Computed values

rev-vdW-DF2 predicts that Bi2Ca3La3Te4 (P-3m1) has a volume of 33.6 Å³/atom.

r²SCAN gives La2LiS5Sb (Pnma) a net moment of 0.00 μB/atom.

r²SCAN gives Al10Fe21Ta9 (P4/nmm) (remark: the magnetic order is undecided) a largest atomic moment of 2.66 μB, a magnetisation of 0.19 T, a size of the spin polarisation at Fermi level of 33 % and a lead of parallel spins over the best other order of 0.0 meV per magnetic atom.

r²SCAN predicts that the (111) surface of Hf2O (Pnnm) has a surface energy of 1.89 J/m2.

r²SCAN predicts that calcium orthostannate (Ca2SnO4) (P-62m) has a shear modulus of 72 GPa and a Young's modulus of 182 GPa.

r²SCAN predicts that C2HfTa (I41/amd) has a net moment of 0.00 μB/atom.

r2SCAN+rVV10 predicts that Y5SnS4 (I4/m) has an energy of formation of -2.00 eV/atom.

r2SCAN+rVV10 predicts that a (211) slab of Ga2PoSi (I-42d) has a surface energy of 0.78 J/m2.